Simulation summary

crystal & system & method & remark & result \\
\hline
two-atom system of uncharged Li and Lu in free space & lowest electronic state found, relative to the separated-atom limit & scalar-relativistic ωB97M-V & not checked against measurements & two-body interaction energy at 1.5 Å separation 4.903 eV; two-body interaction energy at 1.6 Å separation 3.549 eV; two-body interaction energy at 1.8 Å separation 1.899 eV; two-body interaction energy at 2 Å separation 0.975 eV; two-body interaction energy at 2.2 Å separation 0.448 eV; two-body interaction energy at 2.4 Å separation 0.190 eV \\
two-atom system of uncharged He and Al in free space & lowest electronic state found, relative to the separated-atom limit & scalar-relativistic LDA & not checked against measurements & two-body interaction energy at 1.2 Å separation 4.184 eV; two-body interaction energy at 1.3 Å separation 2.838 eV; two-body interaction energy at 1.4 Å separation 1.973 eV; two-body interaction energy at 1.5 Å separation 1.399 eV; two-body interaction energy at 1.6 Å separation 1.005 eV; two-body interaction energy at 1.8 Å separation 0.520 eV \\
two-atom system of uncharged S and Se in free space & lowest electronic state found, relative to the separated-atom limit & scalar-relativistic ωB97M-V & not checked against measurements & two-body interaction energy at 1.1 Å separation 62.35 eV; two-body interaction energy at 1.2 Å separation 38.95 eV; two-body interaction energy at 1.3 Å separation 23.02 eV; two-body interaction energy at 1.4 Å separation 12.43 eV; two-body interaction energy at 1.5 Å separation 5.565 eV; two-body interaction energy at 1.6 Å separation 1.228 eV \\
two-atom system of uncharged Mg and Cl in free space & lowest electronic state found, relative to the separated-atom limit & scalar-relativistic PBE0 & not checked against measurements & two-body interaction energy at 0.4 Å separation 995.2 eV; two-body interaction energy at 0.45 Å separation 754.0 eV; two-body interaction energy at 0.5 Å separation 557.8 eV; two-body interaction energy at 0.6 Å separation 314.5 eV; two-body interaction energy at 0.7 Å separation 189.1 eV; two-body interaction energy at 0.8 Å separation 120.7 eV \\
two-atom system of uncharged Sc and Te in free space & lowest electronic state found, relative to the separated-atom limit & scalar-relativistic r²SCAN & not checked against measurements & two-body interaction energy at 0.25 Å separation 11136.4 eV; two-body interaction energy at 0.3 Å separation 7219.8 eV; two-body interaction energy at 0.35 Å separation 4869.3 eV; two-body interaction energy at 0.4 Å separation 3420.0 eV; two-body interaction energy at 0.45 Å separation 2487.6 eV; two-body interaction energy at 0.5 Å separation 1858.7 eV \\
two-atom system of uncharged Ca and Cs in free space & lowest electronic state found, relative to the separated-atom limit & scalar-relativistic Hartree-Fock & not checked against measurements & two-body interaction energy at 0.6 Å separation 1070.2 eV; two-body interaction energy at 0.7 Å separation 650.7 eV; two-body interaction energy at 0.8 Å separation 425.5 eV; two-body interaction energy at 0.9 Å separation 292.5 eV; two-body interaction energy at 1 Å separation 204.8 eV; two-body interaction energy at 1.1 Å separation 143.0 eV \\
an isolated pair of neutral H and Au atoms & lowest electronic state found, relative to the separate atoms & scalar-relativistic LDA & not checked against measurements & two-body interaction energy at 0.7 Å separation 38.46 eV; two-body interaction energy at 0.8 Å separation 20.41 eV; two-body interaction energy at 0.9 Å separation 9.974 eV; two-body interaction energy at 1 Å separation 3.813 eV; two-body interaction energy at 1.1 Å separation 0.173 eV; two-body interaction energy at 1.2 Å separation -1.932 eV \\
an isolated pair of neutral Pd and Bi atoms & lowest electronic state found, relative to the separate atoms & scalar-relativistic Hartree-Fock & not checked against measurements; lacks spin-orbit coupling, which matters here & two-body interaction energy at 2 Å separation 3.804 eV; two-body interaction energy at 2.2 Å separation 1.187 eV; two-body interaction energy at 2.4 Å separation 0.179 eV \\
two-atom system of uncharged Ti and Ni in free space & lowest electronic state found, relative to the separated-atom limit & scalar-relativistic ωB97M-V & not checked against measurements & two-body interaction energy at 1.8 Å separation -0.345 eV \\
two-atom system of uncharged Be and N in free space & lowest electronic state found, relative to the separated-atom limit & scalar-relativistic CCSD(T) & not checked against measurements & two-body interaction energy at 0.05 Å separation 5948.0 eV; two-body interaction energy at 0.07 Å separation 3830.7 eV; two-body interaction energy at 0.1 Å separation 2329.9 eV; two-body interaction energy at 0.125 Å separation 1668.1 eV; two-body interaction energy at 0.15 Å separation 1244.4 eV; two-body interaction energy at 0.2 Å separation 743.3 eV \\
an isolated pair of neutral Si and Sr atoms & lowest electronic state found, relative to the separate atoms & scalar-relativistic MP2 & not checked against measurements & two-body interaction energy at 0.25 Å separation 6157.8 eV; two-body interaction energy at 0.3 Å separation 4008.1 eV; two-body interaction energy at 0.35 Å separation 2749.2 eV; two-body interaction energy at 0.4 Å separation 1975.6 eV; two-body interaction energy at 0.45 Å separation 1465.5 eV; two-body interaction energy at 0.5 Å separation 1092.1 eV \\
an isolated pair of neutral Ne and Rb atoms & lowest electronic state found, relative to the separate atoms & scalar-relativistic Hartree-Fock & not checked against measurements & two-body interaction energy at 1.8 Å separation 4.207 eV; two-body interaction energy at 2 Å separation 2.011 eV; two-body interaction energy at 2.2 Å separation 0.977 eV; two-body interaction energy at 2.4 Å separation 0.498 eV; two-body interaction energy at 2.6 Å separation 0.278 eV; two-body interaction energy at 2.8 Å separation 0.174 eV \\